| compound | case | functional | remark | electric quadrupole coupling constant C_Q of the O-17 nucleus [MHz] |
|---|---|---|---|---|
| InGaZnO4 in a low-density amorphous state at 5.24 g/cm³ | O atom (bonded to 1 In and 2 Ga; 3.85 Å from the defect) at an O vacancy (charge 0; the missing O was bonded to 2 Ga and 2 Zn; nearest metals Ga at 1.5 Å, Ga at 1.6 Å, Zn at 2.5 Å, Zn at 3.3 Å and Zn at 3.6 Å) | HSE06 on r2SCAN geometries | such values missed their lab check; a learned potential made the glass | 5.08 |